First-principles data

In4P2AsSb (Pm) / DFT-r2SCAN / average volume per atom: 28.7 Å³/atom
WMo3Se8 (P-6m2) / PBE0@PBE / calculated band gap: 1.95 eV